Simulation summary

MoCrO4 (Cmmm) / r2SCAN+U / elastic constant (C11) 541 GPa / elastic constant (C12) 33.2 GPa / elastic constant (C13) 151 GPa / elastic constant (C22) 446 GPa / elastic constant (C23) 176 GPa / elastic constant (C33) 476 GPa
half-Heusler SnPtMg / r²SCAN / elastic constant (C11) 149 GPa / elastic constant (C12) 79.9 GPa / elastic constant (C44) 37.8 GPa